First-principles data

Q: What does transition-state theory on ωB97M-V//r²SCAN+rVV10 give for the reaction O-[C3H9Si]* + HfCl4 → O-HfCl3* + [C3H9Si]Cl at a full inhibitor layer of (dimethylamino)trimethylsilane (bound by SiMe3(NMe2) + H* → SiC3H9* + C2H7N; 2.0 per nm²), less one molecule per cell, on OH- and NH-terminated β-Si3N4(0001) (6.0 OH/nm², 6.0 NH/nm²) (1.50 nm² cell, gas at 10 Pa) (remark: not checked against measurements; the slab has a lower form; with estimated vibrations)?
A: The log10 of the rate constant of the reaction from the adsorbed state in s⁻¹ (250 °C) is -18.2.

Q: What does transition-state theory on HSE06-D3(BJ)//r²SCAN+rVV10 give for the reaction [C2H3O2]* + WCl5 → Cl* + [C2H3O2]WCl4 at a full inhibitor layer of acetic acid (bound by AcOH + OH* → C2H3O2* + H2O; 3.4 per nm²), less one molecule per cell, on amorphous SiO2 surface with an OH density of 4.1 nm⁻² (1.45 nm² cell, gas at 10 Pa) (remark: not checked against measurements; an unconfirmed saddle; one patch of a glass that a learned potential made; the slab has a lower form; with estimated vibrations)?
A: The log10 of the rate constant of the reaction from the adsorbed state in s⁻¹ (400 °C) is -1.0.

Task: estimate the transition-state theory on optB88-vdW//r²SCAN+rVV10 result for the reaction Mo(CO)6 → Mo(CO)5* + CO at a full inhibitor layer of CF3COOH (bound by CF3COOH + OH* → C2O2F3* + H2O; 3.6 per nm²), less one molecule per cell, on amorphous Al2O3 surface with an OH density of 7.2 nm⁻² (1.11 nm² cell, gas at 10 Pa) (remark: not checked against measurements; one patch of a glass that a learned potential made; the slab has a lower form; with estimated vibrations).
Answer: log10 of the rate constant of the reaction from the adsorbed state in s⁻¹ (250 °C) -3.0

Q: What does transition-state theory on HSE06-D3(BJ)//r²SCAN+rVV10 give for the reaction SiMe3(OMe) → SiMe3* + OMe* (with further changes of bonds; SiMe3(OMe) = methoxytrimethylsilane) on amorphous HfO2 with 6.7 OH per nm² (1.19 nm² cell, gas at 10 Pa) (remark: r2SCAN+rVV10 missed its lab check on sticking probabilities; a lower path may exist; one patch of a glass that a learned potential made; with estimated vibrations)?
A: The log10 of the rate constant of the reaction from the adsorbed state in s⁻¹ (250 °C) is -2.4.

Task: estimate the transition-state theory on rev-vdW-DF2//r²SCAN+rVV10 result for the reaction SiMe3(OMe) → SiMe3* + OMe* (SiMe3(OMe) = methoxytrimethylsilane) on bare W(110) slab (1.13 nm² cell, gas at 10 Pa) (remark: this method missed its lab check on sticking probabilities; with estimated vibrations).
Answer: log10 of the rate constant of the reaction from the adsorbed state in s⁻¹ (250 °C) 7.0